crystal  space group  system  theory  enthalpy relative to the Fd-3m structure [meV/atom]
anatase titanium dioxide  I4<sub>1</sub>/amd  at 4.5 GPa  GFN1-xTB (tight binding)  -357.6